Calculated properties

Q: What does RPBE give for F at the coincidence interface of Rh(111) with bcc Ta(110) (one solute atom per 0.75 nm², matched at 6:5 surface cells, rotated by 19.5°, Ta strained by -0.4% and -2.4%) (remark: not checked against measurements; an idealized interface, with no sites tried inside the Ta)?
A: The minimum segregation energy over all sites, relative to a substitutional site in bulk Rh (negative if bound) is -2.13 eV.

Task: estimate the DFT (r2SCAN) result for Al segregated at the Σ7 (321)[1̄11] symmetric tilt grain boundary in fcc Rh (X_Rh substitutional at the GB, distance to GB plane 2.4 Å, one X atom per 0.81 nm²) (remark: this method missed its lab check).
Answer: segregation energy from substitutional solution in bulk rhodium (negative when the solute is bound) 0.05 eV

Q: What does DFT (r2SCAN) give for Rh(111)/Ru(0001) (coherent interface, interfacial solute: P) (interface of 1:1 surface cells, lattices rotated 0° relative to each other, Ru strain components -0.6% and -0.6%, one Rh atom per 0.75 nm² replaced by the solute at 3.3 Å from the interface) (remark: not checked against measurements; an idealized interface, with no sites tried inside the Ru)?
A: The segregation energy from substitutional solution in bulk rhodium (negative when the solute is bound) is -0.02 eV.

Task: estimate the DFT (r2SCAN) result for Sn segregant at the O-terminated Rh(111)/SiO₂(0001) coincidence interface (SiO₂ as α-quartz) (substituting on the most open Rh site, one solute atom per 0.81 nm², matched at 13:4 surface cells, rotated by 13.9°, SiO₂ strained by -1.5% and -1.5%) (remark: not checked against measurements; an idealized interface, with no sites tried inside the SiO2).
Answer: segregation energy from substitutional solution in bulk rhodium (negative when the solute is bound) -0.85 eV

Task: estimate the DFT (r2SCAN) result for Cl at the coincidence interface of Rh(111) with N-terminated TiN(111) (substituting on the most compressed Rh site, one solute atom per 1.00 nm², matched at 16:13 surface cells, rotated by 13.9°, TiN strained by -0.4% and -0.4%) (remark: not checked against measurements; an idealized interface, with no sites tried inside the TiN).
Answer: segregation energy from substitutional solution in bulk rhodium (negative when the solute is bound) -1.27 eV

Task: estimate the DFT (r2SCAN) result for Al at the coincidence interface of Rh(111) with Al-terminated α-Al2O3(0001) (solute occupying an Rh site 3.2 Å from the interface plane, one per 0.75 nm², surface cells matched 3:1, rotated by 30°, Al₂O₃ strained -2.2% and -2.2%) (remark: not checked against measurements; an idealized interface, with no sites tried inside the Al2O3; the cell's two interfaces act on each other across the thin layer; the host has moments that may be an artifact).
Answer: segregation energy from substitutional solution in bulk rhodium (negative when the solute is bound) -0.38 eV

Task: estimate the DFT (PBEsol) result for interfacial Si in the Rh(111)/N-TaN(0001) coincidence interface (N-terminated TaN, WC structure type) (one solute per 1.00 nm² of interface, lattice-matched at 16:13 surface cells with a 13.9° twist, mismatch strain of 1.5% and 1.5% taken up by TaN) (remark: not checked against measurements; an idealized interface, with no sites tried inside the TaN).
Answer: minimum segregation energy over all sites, relative to a substitutional site in bulk Rh (negative if bound) -0.39 eV